Simulation summary

With r2SCAN+rVV10, we obtain for Na₃AlF₆ (C2/m) a magnetization M of 0.00 μB/atom.